Calculated properties

When TlGeVCl6 (P312) is calculated with r2SCANh, the calculated highest occupied to lowest unoccupied eigenvalue gap is 1.372 eV and the largest on-site spin moment is 1.857 Bohr magnetons.
When a gold-for-silver substitution (3-fold site) in BiAg2O3 (Pnn2) (1 in every 8 substituted) is calculated with LDA (remark: doubtful: it includes the strain energy of another functional's geometry), the energy of substitution is 0.7 eV.
When a RuSc6Ge2(10-10) slab (P-62m) (d_slab = 12.5 Å) is calculated with HSE06, the calculated band gap Eg is 0.0 eV.
We ran r2SCAN on a selenium-for-bromine substitution in PbCs2GeBr6 (Fm-3m) (with 4.17% selenium) and found that its a-axis lattice constant is 11.45 Å, its average distance from the dopant site to its 2 nearest neighbors is 2.642 Å and its change in average atomic volume is -0.477 %.
We ran r2SCAN+rVV10 on Zn3Co2Sr (P6/mmm) and found that its largest on-site spin moment is 1.536 Bohr magnetons.
When the (100) surface of TlF3 (Pnma) (8.8 Å film) is calculated with HSEsol, the calculated direct gap Eg,dir is 2.767 eV.
We ran PBEsol on an Ag2H2F5(100) slab (Immm) (d_slab = 5.3 Å) and found that its surface energy is 0.3 J m⁻².
We ran PBEsol on a neutral Ti-on-Ta antisite in Ti2Ta2Co (I4/mmm) (25-atom cell) (remark: doubtful) and found that its total spin magnetic moment of the cell is 1.111 Bohr magnetons.
We ran HSE06 on a Sn2In3RhSr3(10-10) slab (P-62m) (d_slab = 20.0 Å) and found that its electron work function is 3.1 eV.
We ran r2SCAN+D4 on neutral silicon on the phosphorus site in BSiPN4 (R3) (49 atoms per supercell, pure elements as reference) and found that its E_f is 0.6 eV.
We ran MACE-MPA-0 (machine-learned potential) on PtSrBaO3 (C2/m) and found that its lowest zone-centre optic mode frequency (negative when imaginary) is 69.56 cm^-1.
We ran TPSS on AuCoIr10 (C2/m) (remark: doubtful: it includes the strain energy of another functional's geometry) and found that its E_f is 0.2 eV per atom.
We ran MS0 on VTiNb2S5O3 (Cm) and found that its total magnetic moment per atom is 0.2 μB/atom.
When a PdCaAs2(001) slab (Cmcm) (d_slab = 6.9 Å) is calculated with HSE06, the calculated band gap Eg is 0.0 eV.
When As substituting for Pd in Pd (Fm-3m) (1 in 27) is calculated with r2SCAN, the energy of substitution is -1.2 eV.
When a Ga2SrSi2(11-20) slab (P-3m1) (d_slab = 8.4 Å) is calculated with r2SCAN (remark: doubtful: the gap is so narrow that the bands may be crossed or inverted), the calculated direct gap Eg,dir is 0.348 eV.